First-principles data

According to DFT (r2SCAN), a sheet of ZrSnSSe3 has a formation enthalpy of -0.97 eV per atom.
At the DFT (r2SCAN) level, SbScO3 (space group R3m) shows a formation enthalpy of -2.62 eV per atom.
According to PET-OMat-S (machine-learned potential), TaCo5 (space group C2/m) has a formation enthalpy of -0.07 eV per atom.
According to DFT (r2SCAN), InGa3Al4N2As6 (space group Cm) has a formation enthalpy of -0.35 eV per atom.
According to HSE06+D3(BJ), Zr2GeSbTe2 (space group P-4m2) (remark: doubtful: it includes the strain energy of another functional's geometry) has a formation enthalpy of -0.96 eV per atom.
At the hybrid DFT (HSE06) level, Cs2SiH6 (space group Fm-3m) shows a formation enthalpy of -0.23 eV per atom.
At the DFT (LDA) level, PtNb2Te6 (space group C2/m) (remark: doubtful: it includes the strain energy of another functional's geometry) shows a formation enthalpy of -0.43 eV per atom.
According to SevenNet-0 (machine-learned potential), MgSnO2 (space group Pmmn) has a formation enthalpy of -1.71 eV per atom.
According to DFT-PBEsol, CsKCu2C4 (space group P4/mmm) has a formation enthalpy of 0.39 eV per atom.
At the hybrid DFT (HSE06) level, NbInF3 (space group Pm-3m) shows a formation enthalpy of -1.59 eV per atom.
At the DFT-PBEsol level, Sr2HfSnSe6 (space group P4mm) shows a formation enthalpy of -1.08 eV per atom.
According to DFT (LDA), Nb2MoAl (space group P4_2/mmc) (remark: doubtful: it includes the strain energy of another functional's geometry) has a formation enthalpy of -0.09 eV per atom.
According to r2SCAN+rVV10, Ru2CoCu5 (space group P3m1) (remark: doubtful: it includes the strain energy of another functional's geometry) has a formation enthalpy of 0.18 eV per atom.
According to DFT (r2SCAN), SrYLuF8 (space group C2/m) has a formation enthalpy of -4.41 eV per atom.
At the PET-OMat-S (machine-learned potential) level, Cs2HAuCl6 (space group I4/mmm) shows a formation enthalpy of -1.27 eV per atom.
At the DFT (r2SCAN) level, BaHg2 (space group Imma) (remark: doubtful: it includes the strain energy of another functional's geometry) shows a formation enthalpy of -0.55 eV per atom.